Calculated properties

HSE run on Ba4Zn2AsP3 (space group Cm) finished: ω_max(Γ) of the simulation cell = 269.3 cm⁻¹, alloy formation enthalpy from the Ibam parent compounds Ba₂ZnAs₂ and Ba₂ZnP₂ = 1.871 meV per atom
r2SCAN+D3(BJ) run on Ca₃SrNb₂O₉ (space group P3̄m1) finished: ω_max(Γ) of the simulation cell = 893.6 cm⁻¹
GGA-PBEsol run on Sr₂CaIn₂As₄ (space group C2/m) finished: ω_max(Γ) of the simulation cell = 228.1 cm⁻¹
r²SCAN run on InGa₃S₄Te₂ (space group Cm) finished: ω_max(Γ) of the simulation cell = 375.4 cm⁻¹, alloy formation enthalpy from the I41md parent compounds Ga₂S₂Te and In₂S₂Te = 1.138 meV per atom
r²SCAN run on Ag6Au2TeSe3 (space group R3) finished: ω_max(Γ) of the simulation cell = 215.8 cm⁻¹, alloy formation enthalpy from the R32 parent compounds Ag₃AuSe₂ and Ag₃AuTe₂ = 1.351 meV per atom
GGA-PBEsol run on K₂OsO₂Br₄ (space group I4/mmm) finished: ω_max(Γ) of the simulation cell = 921.7 cm⁻¹
r²SCAN run on CaAl4O7 (space group C2/c) finished: ω_max(Γ) of the simulation cell = 945.2 cm⁻¹
rVV10 run on Be3ZnAt8 (space group C2) finished: ω_max(Γ) of the simulation cell = 410.3 cm⁻¹, alloy formation enthalpy from the Ibam parent compounds BeAt₂ and ZnAt₂ = 5.165 meV per atom
r²SCAN run on Fe2Ga2Si (space group C2/m) (remark: doubtful: the cells may be in different spin or electronic states, so their differences needn't come from the stated change) finished: ω_max(Γ) of the simulation cell = 402.5 cm⁻¹
PET-OMat-S (machine-learned potential) run on MgIn₂Cl₄ (space group C2/m) finished: ω_max(Γ) of the simulation cell = 274.4 cm⁻¹
MACE-MPA-0+D3(BJ) (machine-learned potential) run on CsKTlTaSe₄ (space group I222) finished: ω_max(Γ) of the simulation cell = 269.1 cm⁻¹, alloy formation enthalpy from the I4̄2m parent compounds K₂TlTaSe₄ and Cs₂TlTaSe₄ = 4.708 meV per atom
PET-OMat-S (machine-learned potential) run on BeCu₂GeSe₄ (space group I4̄) finished: ω_max(Γ) of the simulation cell = 455.2 cm⁻¹
r2SCAN+D4 run on BaHOBr (space group P3m1) finished: ω_max(Γ) of the simulation cell = 3731 cm⁻¹
HSE run on RbNaAg₄Au₂S₄ (space group C2/m) finished: ω_max(Γ) of the simulation cell = 353.5 cm⁻¹
HSE run on CdAl2S4 (space group I4/m) finished: ω_max(Γ) of the simulation cell = 497.2 cm⁻¹
PET-OMAD-S (machine-learned potential) run on HfZr₃Pb₈ (space group Cm) finished: ω_max(Γ) of the simulation cell = 145.1 cm⁻¹, alloy formation enthalpy from the Cmcm parent compounds ZrPb₂ and HfPb₂ = 0.972 meV per atom
r²SCAN run on Sn3PbS3Se (space group Pmmm) finished: ω_max(Γ) of the simulation cell = 222.4 cm⁻¹
HSE run on BaSr₂Sc₄O₉ (space group R3̄m) finished: ω_max(Γ) of the simulation cell = 759.5 cm⁻¹
GGA-PBEsol run on HfCu₃Se₄ (space group P4̄3m) finished: ω_max(Γ) of the simulation cell = 260.9 cm⁻¹, Hill-averaged Poisson ratio = 0.286, aggregate compressional wave velocity VP = 3.023 km s⁻¹, speed of sound (shear waves, polycrystal) = 1.654 km s⁻¹, elastic Debye temperature θD = 196.0 K
r2SCAN+D3(BJ)-ATM run on Na₂SnCl₆ (sodium chlorostannate) (space group P3̄1m) finished: ω_max(Γ) of the simulation cell = 309.0 cm⁻¹
r²SCAN run on Sr3Be3Sb2AsH3 (space group R3) finished: ω_max(Γ) of the simulation cell = 1493 cm⁻¹, alloy formation enthalpy from the P3m1 parent compounds SrBeAsH and SrBeSbH = 6.993 meV per atom
SevenNet-0 (machine-learned potential) run on TaRuNiCu (space group P1̄) (remark: doubtful: it relaxed to a cell whose proportions differ from the given one's by over 8%) finished: ω_max(Γ) of the simulation cell = 209.1 cm⁻¹
GGA-PBEsol run on K₂PbSe₂O₈ (space group R3̄m) finished: ω_max(Γ) of the simulation cell = 875.8 cm⁻¹
SevenNet-l3i5 (machine-learned potential) run on Ba2Ti3O8 (space group C2/m) finished: ω_max(Γ) of the simulation cell = 652.0 cm⁻¹
r²SCAN run on SnGe₃S₈ (space group P1) finished: ω_max(Γ) of the simulation cell = 428.1 cm⁻¹, alloy formation enthalpy from the P21 parent compounds SnS₂ and GeS₂ = -5.568 meV per atom
GGA-PBEsol run on half-Heusler ZrRhBi finished: ω_max(Γ) of the simulation cell = 199.5 cm⁻¹
GGA-PBEsol run on TiSnO₄ (space group Cmmm) finished: ω_max(Γ) of the simulation cell = 761.1 cm⁻¹
MACE-MPA-0 (machine-learned potential) run on CuPdNi₂ (space group P2/m) finished: ω_max(Γ) of the simulation cell = 279.6 cm⁻¹, alloy formation enthalpy from the R3̄m parent compounds PdNi and CuNi = -2.351 meV per atom
LDA run on BrCl (space group Cm) finished: ω_max(Γ) of the simulation cell = 317.8 cm⁻¹
GGA-PBEsol run on Sc₃GaO₆ (space group R3̄) finished: ω_max(Γ) of the simulation cell = 675.5 cm⁻¹
HSE run on Sc₃Al₂AgSe₈ (space group R3m) finished: ω_max(Γ) of the simulation cell = 339.5 cm⁻¹, alloy formation enthalpy from the F4̄3m parent compounds Sc₅AgSe₈ and Al₅AgSe₈ = -1.028 meV per atom
PET-OMat-S (machine-learned potential) run on Mg₄La₂Zn₃Hg (space group Amm2) finished: ω_max(Γ) of the simulation cell = 272.2 cm⁻¹